crystal; space group; system; method; remark; result
NiAs-type scandium monotelluride; -; -; DFT-PBEsol; doubtful; average electron speed at the Fermi level 3.126 10⁵ m/s
Ru2CuAl; P4/mmm; -; DFT-PBEsol; doubtful; average electron speed at the Fermi level 3.876 10⁵ m/s
AgSb; I41/amd; -; DFT-r2SCAN; doubtful; average electron speed at the Fermi level 8.697 10⁵ m/s
L12 Ni3Mn; -; in the Ni3Pd lattice; MGGAC; doubtful; average electron speed at the Fermi level 4.455 10⁵ m/s
ordered PdIn0.5Al0.5; P4/mmm; -; HISS; doubtful; average electron speed at the Fermi level 10.41 10⁵ m/s
MgCuAl; I4mm; in the MgZnAl lattice; DFT-r2SCAN; doubtful; average electron speed at the Fermi level 10.14 10⁵ m/s
PdCu2Ag; P4/mmm; in the PdCu2In lattice; DFT-PBEsol; -; average electron speed at the Fermi level 7.197 10⁵ m/s
BaMg3; Pmmm; -; DFT-HSE06; doubtful; average electron speed at the Fermi level 4.651 10⁵ m/s
ordered Hf0.5Ti0.5Ru; Fm-3m; -; mBEEF; doubtful; average electron speed at the Fermi level 5.534 10⁵ m/s
AgInSn2; Pmm2; -; LAK; -; average electron speed at the Fermi level 9.704 10⁵ m/s
AuB; P4/nmm; in the IrB lattice; DFT-r2SCAN; doubtful; average electron speed at the Fermi level 6.477 10⁵ m/s
Cd2AgZn; P4mm; in the Au2AgZn lattice; vdW-DF2; doubtful; average electron speed at the Fermi level 10.85 10⁵ m/s
SrPb2Bi; P4/mmm; under biaxial strain of +0.8% in the (110) plane; LDA (VWN); -; average electron speed at the Fermi level 6.295 10⁵ m/s
ordered Ba0.75Ca0.25; Cmmm; -; DFT-PBEsol; doubtful; average electron speed at the Fermi level 2.510 10⁵ m/s
Mg2ZnNi; P4/mmm; -; rMS-RPBEl; doubtful; average electron speed at the Fermi level 7.489 10⁵ m/s
TaNb3; P2/m; on the lattice of TaMo3; DFT-HSE06; doubtful; average electron speed at the Fermi level 5.048 10⁵ m/s
Mn2AlGe; I4mm; +2% uniaxial strain along [110]; DFT (LDA); -; "average electron speed at the Fermi level 2.020 10⁵ m/s; strain energy per atom 4.155 meV/atom; uniaxial stress (tension positive) 5.260 GPa"
Ir2CdAl; P4/mmm; in the Ir2ZnAl lattice; HSE03; doubtful; average electron speed at the Fermi level 10.38 10⁵ m/s
MgSc2Rh; P4mm; at 6 GPa; DFT-r2SCAN; -; "average electron speed at the Fermi level 2.720 10⁵ m/s; spin polarization near E_F 29.87 %; largest on-site spin moment 0.604 μ_B"
TiAu2Al; Fm-3m; -; DFT-PBEsol; -; "average electron speed at the Fermi level 4.245 10⁵ m/s; G_H 30.10 GPa; Young's modulus E in the Hill approximation 84.89 GPa; elastic stiffness coefficient c11 167.2 GPa; elastic stiffness coefficient c12 152.3 GPa; elastic stiffness coefficient c44 68.82 GPa"
MgAu2Ga; P4/mmm; -; BLYP; doubtful; average electron speed at the Fermi level 11.85 10⁵ m/s
MgCd2Sn; P4/mmm; -; LAK; doubtful; average electron speed at the Fermi level 11.51 10⁵ m/s
MgNbCo2; P4/mmm; -; AM05; doubtful; average electron speed at the Fermi level 2.443 10⁵ m/s
HfAgGa2; P4/mmm; in the NbAgGa2 lattice; DFT-HSE06; doubtful; average electron speed at the Fermi level 8.985 10⁵ m/s